Computed values

the gas-phase dissociation GaCpMe → GaCp + CH3 was studied in B2GP-PLYP-D3(BJ)//ωB97X-D3(BJ) (remark: not checked against measurements), where its bond dissociation energy at 0 K equals 0.22 eV.
the gas-phase dissociation RuMe3 → RuMe2 + CH3 was studied in r2SCAN-D4//ωB97X-D3(BJ) (remark: not checked against measurements), where its bond dissociation energy at 0 K equals 2.43 eV.